Computed values

Sc6PtSe5 (C2/m), (010) surface, 5.7 Å film
functional: r2SCAN meta-GGA
surface energy γ: 0.90 J/m2

SrNiGe2 (R-3m), (11-20) surface, 8.0 Å film
functional: HSE06 hybrid DFT
remark: doubtful: it includes the strain energy of another functional's geometry
surface energy γ: 0.88 J/m2

orthorhombic antiperovskite Ba3GeO, (100) facet, 7.5-Å-thick slab
functional: r2SCAN meta-GGA
surface energy γ: 0.41 J/m2

orthorhombic PdZrGe (Pnma), (001) facet, 11.5-Å-thick slab
functional: MACE-MPA-0+D3(BJ) (machine-learned potential)
surface energy γ: 2.58 J/m2

MgCuP (P4/nmm), (001) surface, 12.2 Å film
functional: PET-MAD-S 1.6 (machine-learned potential)
surface energy γ: 0.89 J/m2

tetragonal copper aluminium diselenide (CuAlSe2) (P4_2/m), (101) facet, 4.2-Å-thick slab
functional: PBEsol+D3(BJ)
remark: doubtful: it includes the strain energy of another functional's geometry
surface energy γ: 0.57 J/m2

fluorite-type Sn2Pt, (311) facet, 3.9-Å-thick slab
functional: r²SCAN-L
remark: doubtful: it includes the strain energy of another functional's geometry
surface energy γ: 0.77 J/m2

cubic AlPdPtMg (F-43m), (110) facet, 4.4-Å-thick slab
functional: HSE06 hybrid DFT
remark: doubtful: it includes the strain energy of another functional's geometry
surface energy γ: 1.20 J/m2

CrBr2 (P42/mnm), (001) surface, 5.6 Å film
functional: r2SCAN meta-GGA
surface energy γ: 0.54 J/m2

Sr2Sb (I4/mmm), (100) surface, 12.4 Å film
functional: GGA-PBEsol
surface energy γ: 0.55 J/m2

monoclinic AgTeSe4 (P2/c), (110) facet, 4.0-Å-thick slab
functional: GGA-PBEsol
surface energy γ: 0.12 J/m2

rhombohedral B5PAs3Sb (R3m), (11-20) facet, 3.4-Å-thick slab
functional: r²SCAN+D3(BJ)-ATM
remark: doubtful: it includes the strain energy of another functional's geometry
surface energy γ: 1.15 J/m2